tetragonal ordered K₀.₈Na₀.₂Cl(001) [I4/m, no. 87], 6.1 Å film
functional: DFT (PBEsol)
electron affinity (EA): 1.30 eV